Simulation summary

According to HSE06, HfTi4Zn5 in P4/mmm has a calculated E_gap of 0.0 eV.